Computed values

Formula; Case; Functional; Remark; Result
amorphous multicomponent oxide with In, Ga and Zn cations in a mole ratio of 2:1:2; "nearest metal to an H on metal at an O vacancy holding one H (charge -1; with two electrons trapped on metals)"; HSE06 on r2SCAN geometries; "such values missed their lab check; a learned potential made the glass; most sites may ionize in a larger cell; some sites include a lasting rearrangement of the glass; most sites are probably less stable than at charge +1"; "mean absolute ⁷¹Ga NQCC (C_Q) across 7 sites where that atom is Ga 20.3 MHz; minimum absolute ⁷¹Ga quadrupolar coupling constant C_Q among 7 sites where that atom is Ga 12.6 MHz; ⁷¹Ga nuclear quadrupole coupling constant C_Q (largest absolute value, 7 sites with Ga in that position) 26.8 MHz; 1σ scatter in the magnitude of C_Q(⁷¹Ga) over 7 sites occupied by Ga 4.8 MHz; mean ⁷¹Ga quadrupolar coupling strength C_Q (magnitude) over 4 sites bonded to 3 O and 1 H 21.2 MHz; mean ⁷¹Ga quadrupolar coupling strength C_Q (magnitude) over 3 sites bonded to 4 O and 1 H 19.2 MHz"
amorphous multicomponent oxide with In, Ga and Zn cations in a mole ratio of 2:3:1; nearest metal to an H on metal at an O vacancy holding one H (charge +1); HSE06 on r2SCAN geometries; "such values missed their lab check; a learned potential made the glass; some sites include a lasting rearrangement of the glass"; "mean absolute ⁷¹Ga NQCC (C_Q) across 20 sites where that atom is Ga 19.5 MHz; minimum absolute ⁷¹Ga quadrupolar coupling constant C_Q among 20 sites where that atom is Ga 3.1 MHz; ⁷¹Ga nuclear quadrupole coupling constant C_Q (largest absolute value, 20 sites with Ga in that position) 31.2 MHz; 1σ scatter in the magnitude of C_Q(⁷¹Ga) over 20 sites occupied by Ga 7.7 MHz; mean ⁷¹Ga quadrupolar coupling strength C_Q (magnitude) over 13 sites bonded to 3 O and 1 H 17.1 MHz; mean ⁷¹Ga quadrupolar coupling strength C_Q (magnitude) over 7 sites bonded to 4 O and 1 H 24.1 MHz"